Calculated properties

According to DFT (PBEsol), Ru substituting for Co (next to 9 Co and 3 Ni) in AlCo2Ni (R3m) (6.25% Ru) (remark: doubtful: the k-mesh, or the interpolation on it, may be too coarse) has a spin polarization P close to the Fermi level of -33.91 % and a total spin magnetic moment of the cell of 22.75 μ_B.

According to DFT (r2SCAN), americium(III) chloride (AmCl3) (P63/m) (remark: doubtful) has a spin polarization P close to the Fermi level of 100 %.

At the DFT (PBEsol) level, Pt substituting for Au in A15 AuV3 (1 in 8) (remark: doubtful: the smearing may have much effect on the result) shows a spin polarization P close to the Fermi level of 2.09 % and a largest local spin magnetic moment μ_spin of 0.124 μ_B.

At the hybrid DFT (HSE06) level, Rh substituting for Cu in T′-lanthanum cuprate (1 in 5) shows a spin polarization P close to the Fermi level of -84.03 % and a largest local spin magnetic moment μ_spin of 0.747 μ_B.

According to DFT (r2SCAN), Mn substituting for Hf in AlB2-type HfB2 (P6/mmm) (1 in 8) (remark: doubtful) has a spin polarization P close to the Fermi level of 37.69 %.

According to DFT (PBEsol), the (100) face of MnPt2Ta (I4/mmm) (3.9 Å film) has a spin polarization P close to the Fermi level of -18.13 % and a largest local spin magnetic moment μ_spin of 4.032 μ_B.

At the r2SCAN+rVV10 level, Al substituting for Cu in Cu6MnO8 (I4/mmm) (1 in 12) (remark: doubtful: the cells may be in different spin or electronic states, so their differences needn't come from the stated change) shows a spin polarization P close to the Fermi level of 21.72 % and a total spin magnetic moment of the cell of 13.9 μ_B.

At the DFT (r2SCAN) level, Fe3O12RuSr4 (P4/mmm) shows a spin polarization P close to the Fermi level of 21.56 % and a largest local spin magnetic moment μ_spin of 3.813 μ_B.

According to optPBE-vdW, the (0001) surface of MnAu3 (P63/mmc) (11.7 Å film) (remark: not the ground state; doubtful) has a spin polarization P close to the Fermi level of -39.43 %.

At the SOGGA level, a thin film exposing the (110) face of Co2SiTi (about 8 Å thick, with Rh for the outermost Co) shows a spin polarization P close to the Fermi level of 11.60 %.

According to DFT (r2SCAN), a neutral Pd monovacancy in AlFeHfPd (I-4m2) (32-atom cell) (remark: doubtful: the run may have ended in a false, metastable or unconverged electronic or spin state) has a spin polarization P close to the Fermi level of -2.69 %, a total spin magnetic moment of the cell of 1.35 μ_B and a largest local spin magnetic moment μ_spin of 2.704 μ_B.

According to DFT (r2SCAN), F substituting for O in CrO2Sn (R-3m) (1 in 14) has a spin polarization P close to the Fermi level of 6.95 %, a total spin magnetic moment of the cell of 20.76 μ_B and a largest local spin magnetic moment μ_spin of 2.638 μ_B.

At the DFT (PBEsol) level, the (010) face of NiPd3Zn2 (Cmmm) (19.0 Å film) (remark: doubtful) shows a spin polarization P close to the Fermi level of -39.04 %.

At the hybrid DFT (HSE06) level, a neutral Sc monovacancy (next to 12 Co, 3 Sc and 1 Zr) in Co8Sc3Zr (R3m) (36-atom cell) shows a spin polarization P close to the Fermi level of 1.47 %, a total spin magnetic moment of the cell of 28.97 μ_B and a largest local spin magnetic moment μ_spin of 1.919 μ_B.

At the HSEsol level, Cr substituting for Ti in TiIrSi (Pnma) (1 in 8) shows a spin polarization P close to the Fermi level of -18.29 %, a total spin magnetic moment of the cell of 1.24 μ_B and a largest local spin magnetic moment μ_spin of 3.369 μ_B.

According to r2SCAN+rVV10, Cu substituting for Fe (site 2 of 3) in Fe3NiPt4 (Pmma) (1 in 12) has a spin polarization P close to the Fermi level of -47.39 %, a total spin magnetic moment of the cell of 45.57 μ_B and a largest local spin magnetic moment μ_spin of 3.415 μ_B.